First-principles data

r2SCAN meta-GGA gives intermetallic TiTaMoCo (space group No. 216) an enthalpy of formation of -0.20 eV atom⁻¹.
r2SCAN meta-GGA predicts that KCaHgSb (space group P-43m) has a theoretical energy band gap of 1.31 eV.
DFT (PBEsol) predicts that intermetallic CrNi3Al2 (space group No. 65) (on the lattice of CrRu3Al2) has an avg. NN distance r_NN of 2.541 Å and an avg. 1NN shell distance (Ni site) of 2.691 Å.
r2SCAN meta-GGA gives PtHgF6 (platinum mercury fluoride) (space group No. 148) a cell volume per atom of 14.1 A^3/atom.
r2SCAN meta-GGA gives KLiCd3O4 (potassium lithium cadmium oxide) (space group No. 8) a cell volume per atom of 15.2 A^3/atom.
r2SCAN+D3(BJ) gives Bi2Si3S9 (space group No. 176) an enthalpy of formation of -0.58 eV atom⁻¹.
HISS predicts that Zr4TaC5 (space group I4/m) has an electronic density of states near the Fermi level (within about 0.2 eV) of 0.130 states/eV per atom.
HSE06 hybrid DFT gives intermetallic Cu5NiSn2 (space group No. 160) (remark: doubtful: it includes the strain energy of another functional's geometry) an enthalpy of formation of -0.06 eV atom⁻¹.
BEEF-vdW gives Co2LiSi (cobalt lithium silicide) (space group No. 225) a compression modulus of 173 GPa.
DFT-LDA gives intermetallic BaAgGa3 (space group No. 107) (+3.38% shear strain between [001] and [100]) an electronic density of states near the Fermi level (within about 0.2 eV) of 0.433 states/eV per atom.
r2SCAN meta-GGA predicts that intermetallic MoCu3Co2 (space group No. 187) has a net magnetic moment μ of 0.62 μB per atom.
DFT (PBEsol) predicts that intermetallic RuCoAl2 (space group No. 123) has a cell volume per atom of 12.3 A^3/atom.
r2SCAN meta-GGA predicts that K4HgP2 (potassium mercury phosphide) (space group No. 166) (-0.5% biaxial strain in the (11-20) plane) has an energy relative to the unstrained structure of 0.270 meV atom⁻¹ and a mean in-plane stress σ_∥ (positive = tensile) of -0.214 GPa.
vdW-DF-C09 predicts that ordered Cs0.5Rb1.5S (space group No. 115) has a Debye temperature (elastic) of 139.7 K.
r2SCAN meta-GGA predicts that intermetallic La4In3 (space group No. 148) has an electronic density of states near the Fermi level (within about 0.4 eV) of 0.942 states/eV per atom, a Hill shear modulus of 18.23 GPa, a Young's modulus (Voigt–Reuss–Hill average) of 48.04 GPa, a second-order elastic constant C11 of 75.85 GPa, a second-order elastic constant C12 of 34.32 GPa and a second-order elastic constant C13 of 24.34 GPa.
SevenNet-0 (machine-learned potential) predicts that Rb2PdPtO4 (rubidium palladium platinum oxide) (space group No. 38) has a Hill shear modulus of 11.44 GPa, a Young's modulus (Voigt–Reuss–Hill average) of 30.36 GPa, a Voigt-Reuss-Hill Poisson ratio ν_VRH of 0.327, a polycrystalline P-wave velocity of 3.004 km/s, a polycrystalline transverse sound velocity of 1.523 km/s and a Debye temperature (elastic) of 179.8 K.